DFT results

CaIrRh [Imma, no. 74] (on the lattice of SrIrRh) was studied in HSE06, where its theoretical band gap equals 0.00 eV.
PtS3Se5Zr3 [P3m1, no. 156] was studied in vdW-DF2 (remark: doubtful: the gap is so narrow that the bands may be inverted), where its conduction-band effective mass equals 0.77 m0.
Ir2RuW [P4/mmm, no. 123] (on the lattice of WRuNi2) was studied in HSE06, where its DOS near EF (about ±0.2 eV) equals 0.277 states/eV per atom and its average band velocity magnitude at EF equals 8.155 10⁵ m/s.
Al9LaSr2 [R-3m, no. 166] (on the lattice of Ca2LaAl9) was studied in LDA, where its DOS near EF (about ±0.4 eV) equals 0.448 states/eV per atom.
Within PET-OMat-S (machine-learned potential), F6InLiRb2 [Fm-3m, no. 225] is found to have an average volume per atom of 15.7 Å³/atom.
Within r2SCAN, Ti6IrBi [Pm-3] (+0.5% biaxial strain in the (001) plane) is found to have a mass per unit volume of 8.396 g/cm³, a mean nearest-neighbor separation of 2.523 angstrom, a smallest first-neighbour distance of titanium of 2.395 angstrom, a longest Ti bond length in the first coordination shell of 2.420 angstrom and an out-of-plane strain normal to (001) of -0.379 %.
SrHgSi [P63/mmc] was studied in PET-OMat-S (machine-learned potential), where its average volume per atom equals 26.8 Å³/atom.
Within LDA, CdPb3SeTe3 [Amm2, no. 38] is found to have a softest optical mode frequency at q = 0 (negative if unstable) of 29.63 1/cm.
CrFe2Pd2 [Fmmm, no. 69] was studied in rMS-RPBEl (remark: doubtful), where its average volume per atom equals 13.4 Å³/atom.
Within r2SCAN, AlN (-1.5% biaxial strain in the (11-20) plane) is found to have an a of 3.080 angstrom, a c lattice constant of 4.904 angstrom, a mass per unit volume of 3.338 g/cm³, a mean nearest-neighbor separation of 1.872 angstrom, a smallest first-neighbour distance of aluminum of 1.872 angstrom and a longest Al bond length in the first coordination shell of 1.884 angstrom. In the lab, unstrained AlN (2H, P63mc) shows a density of 3.26 g/cm³. In the lab, unstrained AlN (wurtzite, P63mc) shows a = 3.112, c = 4.981 Å.
Within PBEsol0+SOC, LiNbO6Sc2 [R3, no. 146] (+1.5% biaxial strain in the (0001) plane) is found to have a theoretical band gap of 6.23 eV.
Within PBEsol, SiN2 [Pa-3] (+1.5% uniaxial strain along [110], other dimensions held) is found to have a theoretical band gap of 4.91 eV.
AgAuS2 [C2/m] was studied in HISS, where its theoretical smallest valence-to-conduction band gap at the same k-point equals 2.574 eV.
GePtZr [F-43m, no. 216] was studied in PET-OMat-S (machine-learned potential) (remark: without LO-TO splitting), where its highest optical phonon frequency at Γ equals 200 1/cm.
Within SCAN0, RbLiZrF6 [P312] is found to have a theoretical band gap of 10.66 eV.
Within r2SCAN, Y4SiGe3O14 [Pm] is found to have a conduction-band effective mass of 0.51 m0.